Calculated properties

Crystal, Case, Theory, Remark, Result
parallel heterobilayer of CdCl2 on SnSe2 with AbC BcA stacking, "anion positions in capital letters, lowest plane first, strained to remove the lattice mismatch", DFT (LDA), not checked against measurements, relative energy with respect to AbC AbC stacking 4.42 meV per unit cell; vertical distance between the nearest atomic planes of adjacent layers 2.974 Å; potential step (top vacuum minus bottom vacuum) 79.5 mV; wavenumber of the rigid-layer shear mode 14.6 cm^-1; rigid-layer breathing mode frequency 29.1 cm^-1
bare ZrN(100), "ordered monolayer of the phosphonic acid C12H27O3P (R-PO(OH)2 → RPO3H* + ½ H2, R = dodecyl), 3.18 molecules per nm², 1 per cell", rev-vdW-DF2, not checked against measurements, reaction energy per molecule relative to the uncoated surface and gas-phase molecules (negative = favorable) -4.77 eV; area-normalised energy of reaction between the uncoated substrate and the vapour (negative when exothermic) -15.2 eV/nm²; work function of the bare surface 2.73 eV